Simulation summary

According to PBEsol, LiNbO3-type ZnSnO3 (space group R3c) (+1.5% uniaxial strain along [1-100]) (remark: doubtful) has a mean electronic relative permittivity of 4.999 and a long-wavelength refractive index (mean over directions) of 2.236.
At the r²SCAN level, Cs2KAu3Br6 (space group C2/m) shows a mean electronic relative permittivity of 2.320 and a long-wavelength refractive index (mean over directions) of 1.523.